tetragonal intermetallic TaNb8 (I4/mmm, tetragonal), (110)-oriented surface | r2SCAN meta-GGA | surface energy 2.20 J/m2